Simulation summary

Calculations on monoclinic SrTeF$_{6}$ (C2/m, #12) with HSE06 yield a bulk modulus of 27 GPa. Calculations on monoclinic Ag$_{2}$Al$_{2}$TeS$_{3}$ (C2, #5) with MACE-MPA-0 (machine-learned potential) yield a bulk modulus of 48 GPa. With PET-OMat-S (machine-learned potential), we obtain for monoclinic Cu$_{2}$CdSiSSe$_{3}$ (Cm, #8) a bulk modulus of 63 GPa. With PBEsol, we obtain for monoclinic MgCdZn$_{2}$Se$_{3}$S (Cm, #8) a bulk modulus of 59 GPa. Calculations on Ru3Al2Si (Cmmm) with PBEsol yield a bulk modulus of 240 GPa. Calculations on orthorhombic AcBr$_{2}$I (Cmcm, #63) with r2SCAN yield a bulk modulus of 28 GPa. With LDA, we obtain for Cu2Si (Fm-3m) a bulk modulus of 142 GPa. With PET-OMat-S (machine-learned potential), we obtain for trigonal CdZn$_{7}$S$_{5}$Se$_{3}$ (P3m1, #156) a bulk modulus of 61 GPa. With PBEsol, we obtain for tetragonal Hf$_{4}$CoSi (I422, #97) a bulk modulus of 143 GPa. Calculations on trigonal Ti$_{2}$S (P$\bar{3}$m1, #164) with PBEsol yield a bulk modulus of 132 GPa. Calculations on trigonal Cd$_{2}$Al$_{2}$S$_{2}$Se$_{3}$ (P$\bar{3}$m1, #164) with LDA yield a bulk modulus of 43 GPa. With PET-MAD-S 1.6 (machine-learned potential), we obtain for rhombohedral BaMgF$_{2}$ (R$\bar{3}$m, #166) a bulk modulus of 49 GPa. Calculations on cubic Au$_{2}$In (Fd$\bar{3}$m, #227) with PBEsol yield a bulk modulus of 112 GPa. Calculations on CdRhNiHg (F-43m) with MACE-MPA-0 (machine-learned potential) yield a bulk modulus of 124 GPa. With PET-OMat-S (machine-learned potential), we obtain for tetragonal MgCdSn$_{2}$As$_{4}$ (I$\bar{4}$, #82) a bulk modulus of 45 GPa. Calculations on Ru4AlGa3 (Im-3m) with LDA yield a bulk modulus of 245 GPa. Calculations on CuHgTlTe3 (Cm) with PET-OMAD-S (machine-learned potential) yield a bulk modulus of 43 GPa. With PET-MAD-S 1.6 (machine-learned potential), we obtain for tetragonal CaNbP (P4/nmm, #129) a bulk modulus of 92 GPa. With PET-MAD-S 1.6 (machine-learned potential), we obtain for orthorhombic In$_{4}$GaP$_{4}$Sb (Imm2, #44) a bulk modulus of 62 GPa. Calculations on tetragonal Ta$_{3}$MoV$_{2}$C$_{6}$ (P4mm, #99) with PBEsol yield a bulk modulus of 333 GPa. Calculations on trigonal TaTiSiC$_{3}$ (P3m1, #156) with PBEsol yield a bulk modulus of 196 GPa. With SevenNet-l3i5 (machine-learned potential), we obtain for Ca3MgO (Pm-3m) a bulk modulus of 31 GPa. Calculations on trigonal PtSnS$_{2}$Te$_{2}$ (P3m1, #156) with optPBE-vdW yield a bulk modulus of 28 GPa. Calculations on cubic LiYAuTl (F$\bar{4}$3m, #216) with PET-OMat-S (machine-learned potential) yield a bulk modulus of 69 GPa. With PBEsol, we obtain for monoclinic SnPbSi$_{2}$O$_{8}$ (C2/m, #12) a bulk modulus of 222 GPa. With Stillinger-Weber (force field), we obtain for monoclinic Cd$_{3}$Zn$_{2}$STe$_{4}$ (Cm, #8) a bulk modulus of 50 GPa. With PBEsol, we obtain for cubic VZn$_{3}$ (Pm$\bar{3}$m, #221) a bulk modulus of 135 GPa. With PBEsol, we obtain for cubic Mg$_{4}$CuAg$_{3}$Sb$_{4}$ (P$\bar{4}$3m, #215) a bulk modulus of 69 GPa. With PET-MAD-S 1.6 (machine-learned potential), we obtain for cubic PbTaO$_{3}$ (Pm$\bar{3}$m, #221) a bulk modulus of 196 GPa. Calculations on cubic AuIn$_{2}$ (Fm$\bar{3}$m, #225) with r2SCAN yield a bulk modulus of 67 GPa. Calculations on trigonal BaSnV$_{2}$O$_{8}$ (P$\bar{3}$m1, #164) with PBEsol yield a bulk modulus of 72 GPa. Calculations on orthorhombic Mg$_{2}$SnTe$_{3}$ (Immm, #71) with r2SCAN yield a bulk modulus of 48 GPa.